Relaxed structures from a DFT study of interstitial H near the interface of amorphous HfO2 on monolayer MoS2

They can include metastable forms and reference structures, such as a clean host or a free molecule. Learned potentials proposed many of the starting structures, and made any amorphous part.

A periodic cell (H9Hf46Mo16O96S32, charge -1), relaxed in r2SCAN+rVV10:
199
Lattice="12.6898 0 0 0 10.9897 0 0 0 19.6023" pbc="T T T"
H 10.588 4.605 0.448
S 9.549 4.111 1.301
S 10.956 1.308 1.546
S 12.598 4.056 1.533
S 1.47 6.811 1.54
S 7.742 6.801 1.502
S 10.99 6.811 1.473
S 9.37 9.588 1.529
S 12.578 9.574 1.507
S 1.453 1.321 1.567
S 4.597 1.324 1.598
S 7.752 1.354 1.552
S 6.21 4.033 1.585
S 3.04 4.056 1.603
S 4.588 6.82 1.601
S 3.043 9.576 1.561
S 6.182 9.573 1.574
Mo 9.383 5.862 2.991
Mo 10.979 8.639 3.042
Mo 3.013 0.399 3.143
Mo 6.188 0.394 3.14
Mo 9.333 0.413 3.09
Mo 12.543 0.392 3.097
Mo 1.447 3.142 3.147
Mo 10.954 3.182 3.052
Mo 3.021 5.894 3.142
Mo 6.195 5.878 3.111
Mo 12.559 5.899 3.07
Mo 1.448 8.64 3.091
Mo 4.611 8.649 3.136
Mo 7.782 8.628 3.074
Mo 4.608 3.147 3.165
Mo 7.758 3.131 3.198
S 10.917 1.325 4.635
S 9.383 4.09 4.623
S 12.517 4.086 4.646
S 7.818 6.792 4.611
S 10.924 6.794 4.572
S 9.384 9.524 4.587
S 12.54 9.535 4.618
S 1.397 1.294 4.676
S 4.602 1.303 4.708
S 7.769 1.294 4.702
S 3.024 4.071 4.721
S 6.194 4.078 4.712
S 1.421 6.817 4.667
S 4.628 6.808 4.683
S 3.01 9.544 4.684
S 6.221 9.533 4.683
H 8.984 10.108 6.659
H 11.288 7.451 6.877
H 8.971 3.419 7.132
O 2.457 2.07 7.243
O 11.876 10.684 7.274
O 9.119 10.773 7.346
O 12.015 2.593 7.364
H 6.246 5.451 7.393
O 12.12 7.531 7.364
Hf 10.681 1.204 7.504
O 6.648 6.323 7.546
O 1.54 4.777 7.611
O 3.593 6.637 7.621
O 5.28 3.89 7.79
O 4.265 9.809 7.82
O 8.894 2.837 7.91
O 1.866 9.793 7.972
Hf 3.545 4.742 8.249
Hf 3.058 0.533 8.314
O 5.126 1.105 8.259
Hf 0.995 2.87 8.349
O 10.978 5 8.35
Hf 12.62 9.303 8.404
O 7.518 8.984 8.475
Hf 6.55 2.607 8.639
Hf 0.057 5.839 8.557
Hf 3.214 8.233 8.634
Hf 5.938 10.225 8.837
O 1.258 7.521 9.067
O 7.458 0.687 9.233
O 1.002 1.123 9.298
Hf 7.154 7.052 9.252
O 10.413 0.74 9.416
O 9.067 6.444 9.415
O 10.666 8.862 9.409
Hf 9.059 10.073 9.388
O 2.942 3.218 9.58
O 7.425 4.426 9.551
Hf 9.559 4.411 9.6
O 5.249 8.096 9.574
O 0.563 4.277 9.917
O 3.644 5.583 10.138
O 3.128 0.197 10.317
O 12.14 6.562 10.435
O 0.404 9.715 10.362
O 5.909 2.553 10.508
O 11.084 3.209 10.573
O 3.014 8.31 10.77
O 8.397 8.555 10.842
O 5.752 10.586 10.773
Hf 10.166 7.369 10.93
O 8.518 2.669 10.991
O 6.456 6.243 11.092
Hf 1.124 0.535 11.189
Hf 0.835 7.94 11.175
Hf 10.27 1.581 11.298
Hf 4.572 6.978 11.3
O 8.833 10.947 11.302
Hf 7.064 1.082 11.413
Hf 2.873 4.032 11.423
O 10.208 5.354 11.376
Hf 6.794 4.18 11.542
Hf 12.151 4.697 11.628
Hf 3.996 10.2 11.848
O 1.458 5.486 11.958
O 1.741 2.326 12.085
O 11.596 8.279 12.121
O 12.004 0.778 12.188
O 4.826 4.29 12.256
O 5.2 8.619 12.48
O 2.038 10.271 12.493
Hf 8.217 9.32 12.752
O 4.501 0.636 13.045
O 6.814 2.458 13.025
O 8.153 4.702 13.015
O 9.239 7.418 12.98
O 1.465 7.919 13.037
O 3.711 6.582 13.143
O 7.1 10.908 13.176
O 9.768 1.72 13.283
O 12.269 3.61 13.362
O 9.915 9.858 13.507
O 12.156 6.182 13.65
O 2.732 4.061 13.669
Hf 1.744 6.106 13.991
Hf 11.139 0.385 14.129
Hf 1.283 2.625 14.134
Hf 11.019 7.971 14.052
O 5.981 5.986 14.176
Hf 8.496 3.042 14.27
Hf 4.992 7.783 14.333
Hf 5.861 0.913 14.444
Hf 4.595 4.504 14.429
Hf 8.017 6.314 14.378
O 7.15 8.346 14.386
Hf 1.566 9.485 14.383
O 12.216 9.618 14.542
O 1.672 0.571 14.662
O 3.519 9.128 14.836
O 4.744 2.533 15.11
O 9.961 6.201 15.122
Hf 11.528 4.81 15.168
O 12.405 1.79 15.335
O 0.897 4.595 15.322
O 10.148 3.301 15.448
O 1.324 7.567 15.381
O 7.489 1.815 15.53
O 7.768 4.557 15.485
O 3.395 5.86 15.47
O 5.672 10.324 15.659
O 10.144 0.564 15.8
O 9.886 8.745 15.861
O 2.222 2.628 16.099
O 11.951 6.582 16.407
O 5.207 7.827 16.362
O 7.806 6.957 16.453
O 5.247 4.533 16.569
Hf 7.045 8.916 16.597
O 1.604 9.709 16.642
Hf 1.243 0.752 16.71
Hf 3.862 9.547 16.847
Hf 11.186 2.116 17.029
Hf 4.195 2.502 17.079
Hf 10.135 7.151 17.093
O 8.044 10.556 17.145
O 11.788 4.118 17.154
Hf 0.785 7.766 17.248
O 3.308 0.565 17.28
Hf 1.185 4.018 17.292
Hf 7.164 5.096 17.308
O 12.037 0.152 17.39
Hf 3.767 6.026 17.443
Hf 10.22 10.217 17.351
Hf 7.706 1.576 17.506
O 1.585 5.96 17.837
O 3.024 7.948 17.793
O 5.759 1.617 17.898
O 11.56 8.507 17.919
O 0.504 2.243 18
O 3.208 4.038 18.033
O 7.822 3.463 18.096
O 5.611 9.467 18.138
O 9.714 1.297 18.18
O 9.142 5.667 18.157
O 8.893 8.528 18.232
H 9.541 4.848 18.472
O 5.638 6.084 18.493
H 5.805 10.309 18.576
H 5.795 6.768 19.156
H 8.778 8.412 19.182

A periodic cell (H9Hf46Mo16O96S32, charge -1), relaxed in r2SCAN+rVV10:
199
Lattice="12.6898 0 0 0 10.9897 0 0 0 19.6023" pbc="T T T"
H 3.022 2.757 0.477
S 3.006 3.882 1.348
S 1.425 1.287 1.537
S 4.584 1.293 1.546
S 7.743 1.317 1.506
S 10.955 1.323 1.536
S 6.166 4.085 1.522
S 9.365 4.062 1.511
S 12.542 4.077 1.514
S 7.742 6.827 1.513
S 10.962 6.81 1.49
S 9.36 9.587 1.528
S 12.56 9.558 1.506
S 1.48 6.791 1.566
S 4.532 6.814 1.614
S 3.026 9.559 1.562
S 6.164 9.564 1.565
Mo 9.351 5.911 3.045
Mo 10.962 8.642 3.045
Mo 3.003 0.397 3.116
Mo 6.182 0.406 3.11
Mo 9.341 0.424 3.071
Mo 12.524 0.385 3.095
Mo 1.449 3.143 3.063
Mo 4.57 3.145 3.063
Mo 7.761 3.156 3.055
Mo 10.953 3.165 3.077
Mo 6.176 5.916 3.098
Mo 12.543 5.913 3.079
Mo 1.429 8.644 3.103
Mo 7.764 8.649 3.08
Mo 4.601 8.659 3.145
Mo 3.005 5.931 3.24
S 1.396 1.32 4.639
S 10.915 1.333 4.636
S 7.765 1.351 4.637
S 6.189 4.071 4.626
S 9.348 4.087 4.611
S 12.536 4.086 4.627
S 7.786 6.819 4.627
S 10.924 6.813 4.596
S 9.372 9.549 4.586
S 12.524 9.543 4.626
S 4.591 1.338 4.661
S 3.017 4.051 4.669
S 1.388 6.839 4.702
S 4.639 6.833 4.711
S 2.998 9.565 4.683
S 6.208 9.574 4.683
H 8.99 10.12 6.663
H 11.27 7.463 6.906
H 8.962 3.421 7.133
O 2.455 2.07 7.244
O 11.869 10.69 7.277
O 9.111 10.792 7.346
O 12.014 2.601 7.36
H 6.251 5.457 7.395
O 12.108 7.54 7.38
Hf 10.68 1.213 7.515
O 6.658 6.326 7.549
O 1.545 4.783 7.612
O 3.598 6.641 7.626
O 5.287 3.897 7.783
O 4.268 9.814 7.822
O 8.892 2.841 7.912
O 1.867 9.799 7.974
Hf 3.55 4.745 8.249
Hf 3.06 0.538 8.315
O 5.13 1.111 8.258
Hf 0.997 2.874 8.345
O 10.98 5.006 8.348
Hf 12.621 9.313 8.409
O 7.523 8.991 8.478
Hf 6.551 2.614 8.641
Hf 0.061 5.845 8.559
Hf 3.216 8.238 8.635
Hf 5.941 10.231 8.838
O 1.261 7.527 9.068
O 7.46 0.694 9.238
O 0.998 1.13 9.3
Hf 7.159 7.058 9.254
O 10.415 0.747 9.423
O 9.073 6.453 9.418
O 10.667 8.874 9.416
Hf 9.06 10.082 9.394
O 2.944 3.225 9.581
O 7.429 4.434 9.554
Hf 9.564 4.42 9.602
O 5.255 8.103 9.574
O 0.563 4.284 9.915
O 3.652 5.588 10.14
O 3.129 0.205 10.319
O 12.143 6.569 10.437
O 0.407 9.722 10.366
O 5.912 2.561 10.51
O 11.085 3.217 10.575
O 3.019 8.317 10.77
O 8.4 8.562 10.848
O 5.753 10.593 10.774
Hf 10.17 7.378 10.936
O 8.521 2.677 10.996
O 6.462 6.25 11.094
Hf 1.128 0.543 11.191
Hf 0.838 7.947 11.177
Hf 10.272 1.59 11.304
Hf 4.579 6.986 11.299
O 8.837 10.955 11.307
Hf 7.066 1.089 11.415
Hf 2.881 4.038 11.425
O 10.211 5.362 11.378
Hf 6.801 4.186 11.546
Hf 12.155 4.704 11.63
Hf 3.998 10.206 11.85
O 1.463 5.491 11.959
O 1.746 2.334 12.085
O 11.601 8.286 12.127
O 12.007 0.786 12.192
O 4.834 4.295 12.258
O 5.205 8.626 12.484
O 2.041 10.277 12.494
Hf 8.221 9.325 12.759
O 4.505 0.643 13.046
O 6.82 2.464 13.027
O 8.158 4.709 13.022
O 9.243 7.423 12.987
O 1.471 7.926 13.038
O 3.718 6.587 13.139
O 7.103 10.912 13.178
O 9.772 1.726 13.288
O 12.272 3.615 13.362
O 9.919 9.864 13.514
O 2.74 4.068 13.67
O 12.159 6.189 13.651
Hf 1.751 6.115 13.99
Hf 11.145 0.392 14.133
Hf 1.288 2.632 14.133
Hf 11.023 7.975 14.061
O 5.99 5.993 14.175
Hf 8.502 3.05 14.274
Hf 4.996 7.788 14.337
Hf 5.866 0.917 14.445
Hf 4.603 4.513 14.43
Hf 8.023 6.319 14.387
O 7.157 8.351 14.396
Hf 1.569 9.492 14.385
O 12.219 9.625 14.547
O 1.674 0.578 14.66
O 3.522 9.131 14.837
O 4.751 2.54 15.108
O 9.966 6.205 15.13
Hf 11.532 4.817 15.169
O 12.41 1.798 15.339
O 0.903 4.605 15.316
O 1.325 7.574 15.382
O 7.492 1.824 15.53
O 10.155 3.305 15.451
O 7.783 4.563 15.498
O 3.407 5.877 15.464
O 5.675 10.326 15.654
O 10.15 0.572 15.803
O 9.891 8.746 15.868
O 2.227 2.635 16.094
O 11.953 6.591 16.412
O 5.212 7.829 16.369
O 7.821 6.958 16.465
O 5.264 4.546 16.563
Hf 7.051 8.921 16.604
O 1.605 9.718 16.641
Hf 1.246 0.762 16.71
Hf 3.866 9.557 16.846
Hf 11.191 2.126 17.034
Hf 4.201 2.506 17.071
O 11.798 4.126 17.15
Hf 10.134 7.15 17.107
O 8.046 10.566 17.14
Hf 0.787 7.775 17.249
O 3.312 0.573 17.275
Hf 1.191 4.032 17.282
Hf 7.176 5.099 17.324
O 12.041 0.163 17.397
Hf 3.779 6.047 17.438
Hf 10.225 10.223 17.351
Hf 7.714 1.585 17.503
O 1.592 5.971 17.831
O 3.027 7.962 17.792
O 5.765 1.617 17.894
O 11.557 8.512 17.923
O 0.516 2.256 18.001
O 3.221 4.058 18.002
O 7.815 3.466 18.122
O 5.613 9.491 18.134
O 9.717 1.302 18.183
O 9.139 5.692 18.216
O 8.891 8.545 18.232
O 5.643 6.087 18.5
H 5.801 10.348 18.546
H 9.51 4.932 18.682
H 5.776 6.731 19.207
H 8.769 8.403 19.178

A periodic cell (H9Hf46Mo16O96S32, net moment 1 μB), relaxed in r2SCAN+rVV10:
199
Lattice="12.6898 0 0 0 10.9897 0 0 0 19.6023" pbc="T T T"
S 7.676 1.436 1.529
S 6.103 4.171 1.542
S 9.302 4.157 1.542
S 12.478 4.159 1.547
S 1.374 6.915 1.528
S 7.69 6.924 1.511
S 10.89 6.901 1.497
S 2.962 9.69 1.538
S 9.3 9.698 1.525
S 12.497 9.677 1.496
S 1.369 1.431 1.556
S 4.513 1.44 1.559
S 10.886 1.443 1.593
S 2.939 4.17 1.579
S 4.508 6.943 1.561
S 6.104 9.698 1.562
Mo 10.914 8.742 3.035
Mo 2.938 0.519 3.116
Mo 6.106 0.525 3.11
Mo 9.25 0.523 3.095
Mo 12.484 0.48 3.095
Mo 1.359 3.254 3.13
Mo 4.529 3.265 3.119
Mo 7.698 3.268 3.087
Mo 10.879 3.286 3.122
Mo 2.947 6.008 3.111
Mo 6.112 6.013 3.082
Mo 9.286 6.006 3.059
Mo 12.471 6.002 3.077
Mo 1.371 8.751 3.071
Mo 4.534 8.767 3.108
Mo 7.692 8.756 3.066
S 6.129 4.196 4.647
S 9.277 4.201 4.649
S 1.36 6.928 4.645
S 7.71 6.933 4.618
S 10.866 6.924 4.593
S 9.309 9.632 4.575
S 12.479 9.631 4.61
S 1.336 1.405 4.66
S 4.525 1.432 4.676
S 7.686 1.447 4.661
S 10.852 1.414 4.654
S 2.957 4.184 4.685
S 12.466 4.202 4.667
S 4.546 6.93 4.653
S 2.939 9.663 4.656
S 6.132 9.672 4.66
H 9.002 10.111 6.665
H 11.323 7.425 6.882
H 8.994 3.392 7.141
O 2.469 2.024 7.235
O 11.889 10.663 7.284
O 12.041 2.576 7.359
H 6.277 5.416 7.396
O 12.153 7.503 7.373
O 9.134 10.77 7.36
Hf 10.704 1.191 7.521
O 1.568 4.75 7.614
O 6.677 6.289 7.55
O 3.619 6.613 7.611
O 5.311 3.861 7.772
O 4.287 9.777 7.828
O 8.928 2.808 7.919
O 1.888 9.762 7.981
Hf 3.576 4.72 8.235
Hf 3.079 0.5 8.316
O 5.15 1.074 8.256
Hf 1.023 2.839 8.344
O 11.017 4.97 8.367
Hf 12.642 9.281 8.406
O 7.544 8.96 8.477
Hf 6.571 2.578 8.634
Hf 0.093 5.815 8.564
Hf 3.241 8.198 8.64
Hf 5.962 10.199 8.837
O 1.288 7.493 9.083
O 7.482 0.661 9.248
Hf 7.182 7.031 9.248
O 1.014 1.102 9.309
O 10.44 0.715 9.436
O 9.092 6.409 9.42
O 10.688 8.831 9.412
Hf 9.086 10.048 9.394
O 2.98 3.185 9.564
O 7.455 4.383 9.552
Hf 9.59 4.379 9.606
O 5.273 8.061 9.58
O 0.613 4.249 9.931
O 3.66 5.562 10.125
O 3.135 0.165 10.323
O 12.168 6.536 10.447
O 0.419 9.689 10.368
O 5.934 2.525 10.507
O 11.12 3.175 10.585
O 3.044 8.28 10.787
O 8.421 8.522 10.847
O 5.763 10.564 10.772
Hf 10.19 7.337 10.929
O 8.55 2.639 11.015
O 6.491 6.211 11.087
Hf 1.137 0.501 11.196
Hf 0.862 7.917 11.181
Hf 10.298 1.55 11.313
Hf 4.605 6.932 11.303
O 8.863 10.912 11.316
Hf 7.09 1.051 11.407
Hf 2.883 4.005 11.398
O 10.236 5.322 11.382
Hf 6.82 4.15 11.534
Hf 12.181 4.671 11.626
Hf 4.008 10.149 11.835
O 1.489 5.466 11.964
O 1.759 2.297 12.082
O 11.613 8.264 12.129
O 12.019 0.741 12.24
O 4.846 4.288 12.237
O 5.242 8.581 12.479
O 2.051 10.236 12.5
Hf 8.232 9.286 12.753
O 6.822 2.426 13.028
O 8.176 4.668 13.023
O 9.265 7.387 12.99
O 1.486 7.891 13.048
O 4.485 0.578 13.059
O 3.743 6.557 13.159
O 7.105 10.87 13.168
O 9.774 1.672 13.305
O 12.301 3.581 13.367
O 12.183 6.156 13.641
O 9.916 9.828 13.554
O 2.763 4.027 13.659
Hf 1.786 6.077 13.989
Hf 11.055 7.937 14.048
Hf 1.32 2.594 14.12
Hf 11.128 0.349 14.156
O 6.017 5.957 14.181
Hf 8.509 3.012 14.263
Hf 5.029 7.758 14.333
Hf 5.859 0.874 14.422
Hf 4.627 4.476 14.412
Hf 8.048 6.279 14.384
O 7.191 8.316 14.408
Hf 1.597 9.454 14.391
O 12.236 9.593 14.57
O 1.703 0.541 14.678
O 3.561 9.109 14.851
O 4.761 2.509 15.095
Hf 11.565 4.785 15.14
O 9.992 6.164 15.129
O 12.432 1.755 15.332
O 0.934 4.567 15.316
O 10.186 3.27 15.431
O 1.369 7.533 15.386
O 7.488 1.776 15.518
O 7.81 4.518 15.499
O 3.434 5.811 15.481
O 5.736 10.315 15.699
O 10.152 0.577 15.886
O 9.921 8.695 15.883
O 2.251 2.599 16.099
O 11.989 6.548 16.403
O 5.261 7.8 16.358
O 7.858 6.905 16.478
O 5.295 4.484 16.583
Hf 7.101 8.877 16.611
Hf 1.294 0.71 16.718
O 1.641 9.673 16.654
Hf 3.915 9.517 16.858
Hf 11.268 2.111 16.972
Hf 4.201 2.492 17.057
O 11.823 4.093 17.132
Hf 10.165 7.063 17.106
Hf 0.835 7.728 17.25
O 8.123 10.517 17.226
O 3.339 0.535 17.281
Hf 1.222 4.006 17.282
Hf 7.215 5.033 17.327
Hf 10.304 10.095 17.342
O 12.068 0.123 17.416
Hf 3.818 5.995 17.448
Hf 7.635 1.511 17.469
O 1.627 5.931 17.846
O 3.073 7.913 17.786
O 5.752 1.584 17.895
O 11.604 8.456 17.916
O 0.52 2.224 17.977
O 3.238 4.011 18.031
O 7.886 3.371 18.084
O 9.169 5.622 18.225
O 5.673 9.366 18.155
O 9.752 1.277 18.31
O 8.97 8.466 18.252
O 5.689 6.049 18.496
H 9.537 4.873 18.709
H 5.875 10.123 18.721
H 5.853 6.764 19.125
H 8.848 8.322 19.198
H 9.922 1.458 19.254

A periodic cell (H9Hf46Mo16O96S32, charge -1), relaxed in r2SCAN+rVV10:
199
Lattice="12.6898 0 0 0 10.9897 0 0 0 19.6023" pbc="T T T"
S 7.647 1.45 1.348
S 10.916 6.867 1.446
S 1.402 1.423 1.52
S 4.54 1.442 1.537
S 9.33 4.132 1.505
S 12.494 4.13 1.515
S 6.126 4.169 1.519
S 1.403 6.896 1.506
S 7.725 6.927 1.477
S 4.54 6.95 1.546
S 3.005 9.684 1.514
S 6.152 9.704 1.532
S 9.373 9.734 1.502
S 12.553 9.657 1.472
S 10.89 1.375 1.569
S 2.962 4.168 1.557
Mo 9.102 0.628 3.048
Mo 7.713 3.192 3.046
Mo 9.308 6.001 3.026
Mo 12.487 5.979 3.049
Mo 10.992 8.689 3.002
Mo 7.754 8.759 3.029
Mo 2.962 0.514 3.094
Mo 12.552 0.453 3.072
Mo 6.187 0.573 3.072
Mo 1.38 3.242 3.104
Mo 10.906 3.239 3.085
Mo 4.551 3.267 3.096
Mo 2.977 6.002 3.092
Mo 6.153 6.024 3.058
Mo 1.421 8.733 3.05
Mo 4.57 8.777 3.087
S 9.373 9.686 4.508
S 1.367 1.403 4.648
S 4.563 1.431 4.644
S 10.845 1.357 4.615
S 6.167 4.187 4.613
S 9.299 4.17 4.612
S 12.473 4.171 4.637
S 1.384 6.907 4.624
S 4.584 6.933 4.632
S 7.753 6.944 4.591
S 10.887 6.896 4.58
S 12.526 9.612 4.585
S 2.982 9.658 4.639
S 6.191 9.686 4.627
S 7.659 1.483 4.749
S 2.98 4.179 4.667
H 9.001 10.096 6.631
H 11.395 7.428 6.792
H 8.958 3.376 7.131
O 2.481 2.044 7.259
O 11.902 10.666 7.295
O 12.026 2.573 7.39
H 6.277 5.413 7.378
O 12.168 7.504 7.371
O 9.144 10.722 7.357
Hf 10.692 1.18 7.467
O 1.56 4.746 7.627
O 6.675 6.28 7.562
O 3.618 6.602 7.629
O 5.309 3.854 7.795
O 4.286 9.775 7.838
O 8.912 2.818 7.93
O 1.888 9.76 7.996
Hf 3.57 4.707 8.239
Hf 3.082 0.504 8.322
O 5.148 1.07 8.276
Hf 1.014 2.838 8.352
O 11.013 4.968 8.376
Hf 12.64 9.278 8.409
O 7.541 8.946 8.493
Hf 6.575 2.568 8.634
Hf 0.086 5.816 8.564
Hf 3.235 8.198 8.641
Hf 5.963 10.191 8.841
O 1.284 7.486 9.094
O 7.482 0.648 9.251
O 1.027 1.093 9.307
Hf 7.179 7.016 9.256
O 10.415 0.729 9.41
O 9.091 6.403 9.43
O 10.694 8.829 9.43
Hf 9.088 10.043 9.386
O 2.977 3.186 9.586
O 7.452 4.381 9.57
Hf 9.585 4.372 9.605
O 5.272 8.056 9.582
O 0.609 4.247 9.945
O 3.653 5.559 10.138
O 3.15 0.178 10.335
O 0.423 9.684 10.38
O 5.945 2.51 10.519
O 12.159 6.53 10.45
O 11.114 3.173 10.595
O 3.038 8.288 10.782
O 5.775 10.546 10.783
Hf 10.187 7.334 10.94
O 8.421 8.516 10.859
O 8.546 2.627 11.025
O 6.478 6.201 11.101
Hf 1.152 0.503 11.19
Hf 0.857 7.909 11.186
Hf 10.289 1.541 11.302
Hf 4.597 6.946 11.294
O 8.863 10.904 11.319
Hf 7.089 1.038 11.423
Hf 2.871 4.015 11.405
O 10.229 5.318 11.391
Hf 6.816 4.138 11.548
Hf 12.169 4.668 11.634
Hf 4.02 10.167 11.855
O 1.466 5.478 11.975
O 1.739 2.309 12.092
O 12.029 0.737 12.209
O 11.614 8.241 12.152
O 4.836 4.245 12.253
O 5.218 8.581 12.489
O 2.062 10.248 12.508
Hf 8.236 9.276 12.764
O 8.174 4.65 13.032
O 9.26 7.378 13.001
O 4.532 0.58 13.079
O 6.84 2.409 13.055
O 3.728 6.542 13.137
O 1.49 7.902 13.053
O 7.127 10.866 13.196
O 9.79 1.661 13.319
O 12.271 3.578 13.394
O 9.932 9.816 13.547
O 2.735 4.04 13.668
O 12.172 6.155 13.66
Hf 1.769 6.092 13.998
Hf 11.167 0.329 14.121
Hf 1.294 2.617 14.126
Hf 11.036 7.929 14.077
O 5.998 5.942 14.17
Hf 8.501 2.987 14.299
Hf 5.003 7.739 14.335
Hf 4.607 4.471 14.406
Hf 8.028 6.261 14.378
O 7.16 8.295 14.39
Hf 1.596 9.465 14.391
Hf 5.896 0.877 14.47
O 12.24 9.569 14.58
O 1.717 0.572 14.652
O 3.545 9.109 14.858
O 4.779 2.515 15.097
O 9.964 6.154 15.139
Hf 11.543 4.797 15.166
O 0.911 4.59 15.334
O 12.445 1.717 15.4
O 1.363 7.557 15.397
O 10.185 3.243 15.469
O 7.79 4.504 15.504
O 3.424 5.847 15.463
O 7.533 1.759 15.594
O 5.714 10.287 15.691
O 10.32 0.443 15.889
O 9.776 8.711 15.906
O 2.26 2.642 16.095
O 11.943 6.627 16.368
O 5.231 7.782 16.358
O 7.822 6.889 16.454
O 5.262 4.503 16.568
Hf 7.082 8.856 16.603
O 1.593 9.731 16.649
Hf 1.36 0.779 16.682
Hf 3.919 9.538 16.858
Hf 11.186 2.149 17.031
Hf 4.237 2.557 17.071
Hf 10.108 7.105 17.116
O 3.357 0.566 17.232
O 11.801 4.134 17.158
Hf 0.78 7.773 17.243
O 8.039 10.535 17.206
Hf 1.205 4.032 17.299
Hf 7.18 5.062 17.329
Hf 3.786 6.046 17.438
Hf 10.103 10.155 17.417
Hf 7.684 1.559 17.609
O 12.075 0.12 17.686
O 1.573 5.977 17.821
O 3.03 7.955 17.773
O 5.734 1.643 17.919
O 11.498 8.508 17.917
O 0.523 2.229 17.969
O 3.211 4.07 18.027
O 7.839 3.444 18.131
O 5.648 9.348 18.145
O 9.731 1.287 18.166
O 9.127 5.658 18.224
O 8.819 8.466 18.244
O 5.647 6.06 18.484
H 12.299 0.19 18.628
H 9.474 4.952 18.787
H 5.867 10.045 18.78
H 5.795 6.702 19.191
H 8.683 8.362 19.196
